Computed values

formula; space group; theory; bulk modulus K [GPa]
Ge5Si7; R3; MACE-MPA-0 (machine-learned potential); 83